DFT results

[CHGNet 0.3.0 (machine-learned potential)] Pd4CoCu3O8 [R-3m]: modulus of rigidity (Hill average) = 25.50 GPa, VRH Young's modulus = 72.27 GPa, C11 = 153.1 GPa, C12 = 112.5 GPa, C13 = 129.1 GPa, C33 = 370.3 GPa
[PET-OMat-S (machine-learned potential)] FeTi2Si2 [C2/m, monoclinic]: modulus of rigidity (Hill average) = 88.31 GPa, VRH Young's modulus = 223.9 GPa, Poisson's ratio (Voigt–Reuss–Hill average) = 0.268, longitudinal sound velocity v_l (polycrystalline) = 7.523 km s⁻¹, speed of sound (shear waves, polycrystal) = 4.238 km s⁻¹, θ_D from the mean sound velocity = 582.0 K
[PET-MAD-S 1.6 (machine-learned potential)] RaPtBr6 [R-3m, rhombohedral]: modulus of rigidity (Hill average) = 10.59 GPa, VRH Young's modulus = 27.23 GPa, C11 = 25.33 GPa, C12 = 12.40 GPa, C13 = 18.44 GPa, C33 = 62.04 GPa
[MACE-MPA-0 (machine-learned potential)] BaPdNiGa [R3m, rhombohedral]: modulus of rigidity (Hill average) = 19.67 GPa, VRH Young's modulus = 52.17 GPa, C11 = 99.49 GPa, C12 = 51.06 GPa, C13 = 20.44 GPa, C33 = 78.91 GPa
[SevenNet-0 (machine-learned potential)] Ba6Sc3AlO12 [Amm2, orthorhombic]: modulus of rigidity (Hill average) = 37.77 GPa, VRH Young's modulus = 99.50 GPa, ω_max(Γ) of the simulation cell = 655.6 cm⁻¹, Ba3Al2O6–Ba3Sc2O6 mixing energy (I4/mmm endmembers as reference) = -0.538 meV atom⁻¹, Poisson's ratio (Voigt–Reuss–Hill average) = 0.317, longitudinal sound velocity v_l (polycrystalline) = 5.153 km s⁻¹
[DFT-PBEsol] Cu2B2S2TeSe [C2]: modulus of rigidity (Hill average) = 50.25 GPa, VRH Young's modulus = 129.7 GPa, ω_max(Γ) of the simulation cell = 623.0 cm⁻¹, CuBSSe–CuBSTe mixing energy (I212121 endmembers as reference) = 8.376 meV atom⁻¹, Poisson's ratio (Voigt–Reuss–Hill average) = 0.290, longitudinal sound velocity v_l (polycrystalline) = 5.601 km s⁻¹
[PET-OMAD-S (machine-learned potential)] ScZrZn2 [Cmcm, orthorhombic]: modulus of rigidity (Hill average) = 39.16 GPa, VRH Young's modulus = 103.0 GPa, Poisson's ratio (Voigt–Reuss–Hill average) = 0.315, longitudinal sound velocity v_l (polycrystalline) = 4.833 km s⁻¹, speed of sound (shear waves, polycrystal) = 2.510 km s⁻¹, θ_D from the mean sound velocity = 320.1 K
[DFT (r2SCAN)] cubic antiperovskite Ca3SiO: modulus of rigidity (Hill average) = 55.92 GPa, VRH Young's modulus = 130.9 GPa, C11 = 143.9 GPa, C12 = 27.33 GPa, C44 = 54.40 GPa, Poisson's ratio (Voigt–Reuss–Hill average) = 0.170
[SevenNet-l3i5 (machine-learned potential)] Y3IrO [Cmcm, orthorhombic]: modulus of rigidity (Hill average) = 25.89 GPa, VRH Young's modulus = 71.71 GPa, Poisson's ratio (Voigt–Reuss–Hill average) = 0.385, longitudinal sound velocity v_l (polycrystalline) = 4.217 km s⁻¹, speed of sound (shear waves, polycrystal) = 1.823 km s⁻¹, θ_D from the mean sound velocity = 224.9 K
[PET-OMAD-S (machine-learned potential)] YPt3P [I4mm]: modulus of rigidity (Hill average) = 58.02 GPa, VRH Young's modulus = 157.0 GPa, C11 = 231.4 GPa, C12 = 149.2 GPa, C13 = 139.8 GPa, C33 = 289.8 GPa
[DFT-PBEsol] Al3BAs3P [Cm, monoclinic]: modulus of rigidity (Hill average) = 49.55 GPa, VRH Young's modulus = 124.6 GPa, ω_max(Γ) of the simulation cell = 668.1 cm⁻¹, Al3BAs4–Al3BP4 mixing energy (Cm endmembers as reference) = -14.33 meV atom⁻¹, Poisson's ratio (Voigt–Reuss–Hill average) = 0.258, estimated Vickers hardness (empirical correlation) = 7.482 GPa
[EAM (force field)] Co3Pt4Cu [P4/mmm, tetragonal]: modulus of rigidity (Hill average) = 63.18 GPa, VRH Young's modulus = 173.3 GPa, C11 = 328.5 GPa, C12 = 156.4 GPa, C13 = 202.0 GPa, C33 = 249.9 GPa
[MACE-MPA-0 (machine-learned potential)] BaAl3GaO7 [P63]: modulus of rigidity (Hill average) = 74.59 GPa, VRH Young's modulus = 191.0 GPa, ω_max(Γ) of the simulation cell = 842.6 cm⁻¹, BaGa4O7–BaAl4O7 mixing energy (P63/m endmembers as reference) = 13.88 meV atom⁻¹, Poisson's ratio (Voigt–Reuss–Hill average) = 0.280, longitudinal sound velocity v_l (polycrystalline) = 7.378 km s⁻¹
[EAM (force field)] MoCo2 [P6_3/mmc, hexagonal]: modulus of rigidity (Hill average) = 59.49 GPa, VRH Young's modulus = 160.2 GPa, C11 = 273.3 GPa, C12 = 133.4 GPa, C13 = 121.4 GPa, C33 = 269.8 GPa
[PET-OMat-S (machine-learned potential)] Ti5Ru4Zn [P4/mmm, tetragonal]: modulus of rigidity (Hill average) = 92.91 GPa, VRH Young's modulus = 237.6 GPa, C11 = 340.6 GPa, C12 = 100.1 GPa, C13 = 114.2 GPa, C33 = 277.3 GPa
[PET-MAD-S 1.6 (machine-learned potential)] Ti5SiCN3 [Imm2]: modulus of rigidity (Hill average) = 141.8 GPa, VRH Young's modulus = 347.9 GPa, ω_max(Γ) of the simulation cell = 664.5 cm⁻¹, Poisson's ratio (Voigt–Reuss–Hill average) = 0.226, longitudinal sound velocity v_l (polycrystalline) = 9.062 km s⁻¹, speed of sound (shear waves, polycrystal) = 5.389 km s⁻¹
[PET-OMat-S (machine-learned potential)] LaFe2Si [R3m, rhombohedral]: modulus of rigidity (Hill average) = 40.85 GPa, VRH Young's modulus = 105.7 GPa, C11 = 157.8 GPa, C12 = 32.38 GPa, C13 = 63.96 GPa, C33 = 133.4 GPa
[DFT-PBEsol] BaIn2Ir4Sn4 [I-42m, tetragonal]: modulus of rigidity (Hill average) = 71.57 GPa, VRH Young's modulus = 180.2 GPa, C11 = 217.2 GPa, C12 = 54.08 GPa, C13 = 85.68 GPa
[PET-OMat-S (machine-learned potential)] Pd2NiTe6 [P-31m, trigonal]: modulus of rigidity (Hill average) = 22.22 GPa, VRH Young's modulus = 58.66 GPa, C11 = 107.8 GPa, C12 = 44.80 GPa, C13 = 36.09 GPa, C33 = 61.82 GPa
[PET-OMat-S (machine-learned potential)] V2Ni3PtSi6 [Fmm2, orthorhombic]: modulus of rigidity (Hill average) = 57.53 GPa, VRH Young's modulus = 154.2 GPa, ω_max(Γ) of the simulation cell = 393.5 cm⁻¹, VNi2Si3–VPt2Si3 mixing energy (P-4m2 endmembers as reference) = 7.430 meV atom⁻¹, Poisson's ratio (Voigt–Reuss–Hill average) = 0.340, longitudinal sound velocity v_l (polycrystalline) = 6.159 km s⁻¹
[SevenNet-l3i5 (machine-learned potential)] RuCo6 [R-3]: modulus of rigidity (Hill average) = 84.74 GPa, VRH Young's modulus = 223.8 GPa, C11 = 381.8 GPa, C12 = 150.3 GPa, C13 = 100.5 GPa, C33 = 402.8 GPa
[hybrid DFT (HSE06)] Li4Sr4BiSb3 [I4mm]: modulus of rigidity (Hill average) = 24.96 GPa, VRH Young's modulus = 60.34 GPa, LiSrBi–LiSrSb mixing energy (P4/nmm endmembers as reference) = 1.297 meV atom⁻¹, Poisson's ratio (Voigt–Reuss–Hill average) = 0.209, longitudinal sound velocity v_l (polycrystalline) = 3.801 km s⁻¹, speed of sound (shear waves, polycrystal) = 2.306 km s⁻¹
[SevenNet-0 (machine-learned potential)] Ag4CuPd5 [Amm2, orthorhombic]: modulus of rigidity (Hill average) = 30.29 GPa, VRH Young's modulus = 83.87 GPa, ω_max(Γ) of the simulation cell = 182.4 cm⁻¹, Ag2Cu3–Ag2Pd3 mixing energy (I4/mmm endmembers as reference) = -30.89 meV atom⁻¹, Poisson's ratio (Voigt–Reuss–Hill average) = 0.384, longitudinal sound velocity v_l (polycrystalline) = 3.894 km s⁻¹
[PET-MAD-S 1.6 (machine-learned potential)] Sr3Ca4 [I4/mmm] (remark: doubtful: it relaxed to a cell whose proportions differ from the given one's by over 8%): modulus of rigidity (Hill average) = 7.16 GPa, VRH Young's modulus = 18.52 GPa, C11 = 17.96 GPa, C12 = 12.23 GPa, C13 = 14.09 GPa, C33 = 17.33 GPa
[PET-OMAD-S (machine-learned potential)] ZnSiAsP [I2_12_12_1, orthorhombic]: modulus of rigidity (Hill average) = 47.08 GPa, VRH Young's modulus = 117.9 GPa, ZnSiP2–ZnSiAs2 mixing energy (I-42d endmembers as reference) = 8.127 meV atom⁻¹, Poisson's ratio (Voigt–Reuss–Hill average) = 0.252, longitudinal sound velocity v_l (polycrystalline) = 5.858 km s⁻¹, speed of sound (shear waves, polycrystal) = 3.372 km s⁻¹
[PET-OMat-S+D3(BJ) (machine-learned potential)] ScSiTe3 [P-31m, trigonal]: modulus of rigidity (Hill average) = 19.70 GPa, VRH Young's modulus = 48.07 GPa, C11 = 75.32 GPa, C12 = 16.11 GPa, C13 = 14.15 GPa, C33 = 34.99 GPa
[PET-OMat-S (machine-learned potential)] MnNiSn [P6_3/mmc, hexagonal]: modulus of rigidity (Hill average) = 25.59 GPa, VRH Young's modulus = 70.76 GPa, C11 = 155.9 GPa, C12 = 131.2 GPa, C13 = 46.61 GPa, C33 = 158.6 GPa
[MACE-MPA-0 (machine-learned potential)] NaAgGaAlO4 [I-4, tetragonal]: modulus of rigidity (Hill average) = 34.43 GPa, VRH Young's modulus = 91.04 GPa, C11 = 133.4 GPa, C12 = 61.96 GPa, C13 = 72.92 GPa, C33 = 93.40 GPa
[SevenNet-0 (machine-learned potential)] CoPdNi4 [Cmmm, orthorhombic]: modulus of rigidity (Hill average) = 65.95 GPa, VRH Young's modulus = 180.9 GPa, Poisson's ratio (Voigt–Reuss–Hill average) = 0.371, longitudinal sound velocity v_l (polycrystalline) = 5.822 km s⁻¹, speed of sound (shear waves, polycrystal) = 2.635 km s⁻¹, θ_D from the mean sound velocity = 390.1 K
[MACE-MPA-0 (machine-learned potential)] Sr2CuAgZn [Cm, monoclinic]: modulus of rigidity (Hill average) = 14.31 GPa, VRH Young's modulus = 36.80 GPa, Sr2Cu2Zn–Sr2Ag2Zn mixing energy (Immm endmembers as reference) = 8.761 meV atom⁻¹, Poisson's ratio (Voigt–Reuss–Hill average) = 0.286, longitudinal sound velocity v_l (polycrystalline) = 3.027 km s⁻¹, speed of sound (shear waves, polycrystal) = 1.657 km s⁻¹
[EAM (force field)] Cu8Pt3 [C2/m, monoclinic]: modulus of rigidity (Hill average) = 50.70 GPa, VRH Young's modulus = 137.6 GPa, ω_max(Γ) of the simulation cell = 261.4 cm⁻¹, Poisson's ratio (Voigt–Reuss–Hill average) = 0.357, longitudinal sound velocity v_l (polycrystalline) = 4.057 km s⁻¹, speed of sound (shear waves, polycrystal) = 1.912 km s⁻¹
[PET-MAD-S 1.6 (machine-learned potential)] Y2Cu3Ga2 [C2/m]: modulus of rigidity (Hill average) = 31.79 GPa, VRH Young's modulus = 84.27 GPa, Poisson's ratio (Voigt–Reuss–Hill average) = 0.325, longitudinal sound velocity v_l (polycrystalline) = 4.259 km s⁻¹, speed of sound (shear waves, polycrystal) = 2.168 km s⁻¹, θ_D from the mean sound velocity = 277.0 K